Simulation summary

## HfNbSnS6 (P-31c)
LDA results
calculated band gap: 0.00 eV

## Ti2Pd3Au4 (C2/m)
HISS+SOC results
calculated band gap: 0.00 eV